Calculated properties

a substrate-free Hf₀.₅Zr₀.₅O₂ film with a thickness of 8 cation layers, cut parallel to the (101) plane of the polar Pca21 crystal (polar c axis, layer-by-layer Hf/Zr ordering, 1 adsorbed H₂O per face per 37 Å² surface unit cell) was studied in PBEsol on r2SCAN+rVV10 geometries (remark: the same calculation in r2SCAN+rVV10 missed its lab check; includes the effect of the field from its faces' net charge; it may have no barrier to the lower form; only metastable), where its ΔE_ads per H₂O vs. the bare slab (exothermic if negative) equals -2.212 eV.
a substrate-free ZrO₂ film with a thickness of 8 cation layers, cut parallel to the (011) plane of the polar Pca21 crystal (polar c direction, ε_∥ = -1.5% (biaxial), each 37 Å² cell carrying 1 extra OH⁻ on its positive surface and 1 extra H⁺ on its negative surface) was studied in LDA on r2SCAN+rVV10 geometries (remark: not checked against measurements; rough, as the bare film leaves this phase), where its ΔE_rxn per pair of charges added to the faces (clean-slab reference, H₂O consumed, exothermic if negative) equals -0.980 eV.
a substrate-free HfO₂ film with a thickness of 8 cation layers, cut parallel to the (011) plane of the polar Pca21 crystal (polar axis [001], (1×2) surface cell of 74 Å² with 1 × (OH⁻ adsorbed on the P+ surface, H⁺ on the P− surface)) was studied in r2SCAN+rVV10 (remark: not checked against measurements; includes the effect of the field from its faces' net charge; rough, as the bare film leaves this phase), where its ΔE_rxn per pair of charges added to the faces (clean-slab reference, H₂O consumed, exothermic if negative) equals -0.098 eV.